| crystal | space group | case | method | remark | result |
|---|---|---|---|---|---|
| ReWO6 | P4/mmm | keeping the WMoO6 lattice | GGA-PBE | - | total density of states (TDOS) at EF 0.165 states/eV per atom |
| MoNb | Cmmm | - | GGA-PBEsol | - | total density of states (TDOS) at EF 0.583 states/eV per atom; average electron speed at the Fermi level 8.170 10⁵ m/s; Hill shear modulus 82.58 GPa; polycrystalline Young's modulus (Hill) 221.8 GPa; Poisson's ratio from the Hill-averaged bulk and shear moduli 0.343; vL (polycrystal) 6.008 km/s |
| VBiPb2O6 | P4/mmm | - | PBEsol+U | not the ground state | total density of states (TDOS) at EF 0.056 states/eV per atom; spin polarization near the Fermi level 13.83 %; maximum local spin moment 0.803 μB |
| SbAuS3 | R3c | under an applied pressure of 0.5 GPa | LDA | - | total density of states (TDOS) at EF 0.547 states/eV per atom |
| VO2 | Fm-3m | - | r²SCAN | - | total density of states (TDOS) at EF 0.541 states/eV per atom; average electron speed at the Fermi level 1.528 10⁵ m/s; spin polarization near the Fermi level 100 %; maximum local spin moment 0.987 μB; total energy with respect to the I4/m structure 265.7 meV atom⁻¹ |
| Al4Mg3 | C2/m | - | GGA-PBE | - | total density of states (TDOS) at EF 0.365 states/eV per atom |
| WV | Cmmm | ε_biax = +2% in the (001) plane | r²SCAN | - | total density of states (TDOS) at EF 0.884 states/eV per atom; average electron speed at the Fermi level 5.040 10⁵ m/s |
| TiWO4 | Cmmm | under uniaxial strain of +1.5% in the [001] direction | LDA | - | total density of states (TDOS) at EF 0.563 states/eV per atom; elastic strain energy 2.155 meV atom⁻¹; tension-positive uniaxial stress 4.463 GPa |
| PtPdZn2 | Pmmm | -1% biaxial strain in the (001) plane | GGA-PBEsol | - | total density of states (TDOS) at EF 0.197 states/eV per atom; average electron speed at the Fermi level 11.22 10⁵ m/s; elastic strain energy 2.828 meV atom⁻¹; average in-plane stress (tensile positive) -3.103 GPa |
| ReWS2Se2 | P-6m2 | under an applied pressure of 6 GPa | LDA | doubtful | total density of states (TDOS) at EF 0.792 states/eV per atom |
| ZrCl | P63mc | - | PBE+D3(BJ) | - | total density of states (TDOS) at EF 1.315 states/eV per atom; average electron speed at the Fermi level 2.603 10⁵ m/s; total energy with respect to the R-3m structure 449.3 meV atom⁻¹ |
| Au3Mg | P63/mmc | - | GGA-PBE | doubtful | total density of states (TDOS) at EF 0.246 states/eV per atom |
| 1T-RhTe2 | P-3m1 | - | r2SCAN+rVV10 | - | total density of states (TDOS) at EF 0.593 states/eV per atom; average electron speed at the Fermi level 5.818 10⁵ m/s |
| AlCuNi | P3m1 | +3.6% biaxial strain in (10-10), no Poisson relaxation | GGA-PBE | - | total density of states (TDOS) at EF 0.528 states/eV per atom; average electron speed at the Fermi level 5.030 10⁵ m/s; average in-plane stress (tensile positive) 9.800 GPa |
| ordered Ba0.5Ca0.5MnO3 | P4/mmm | - | GGA-PBEsol | not the ground state | total density of states (TDOS) at EF 0.255 states/eV per atom; spin polarization near the Fermi level 99.54 %; maximum local spin moment 2.654 μB |
| Pr3BePSe4 | P-43m | under an applied pressure of 1 GPa | GGA-PBEsol | - | total density of states (TDOS) at EF 2.983 states/eV per atom; spin polarization near the Fermi level 100 %; maximum local spin moment 1.939 μB |